DFT results

Within HSE06 on r²SCAN geometries, an O atom (bonded to 1 In and 2 Ga; 2.70 Å from the defect) at interstitial H (charge -1; as a hydroxyl; nearest metals Ga at 2.5 Å, Ga at 2.5 Å, Ga at 2.8 Å, Ga at 2.9 Å and In at 3.0 Å) in am-InGaZnO$_4$ (remark: such values missed their lab check; a learned potential made the glass; metals trap two of the electrons, and in HSE06 such forms are almost never as stable as charge +1; includes a lasting rearrangement of the glass) is found to have a ¹⁷O quadrupole coupling constant (C_Q) of 3.88 MHz.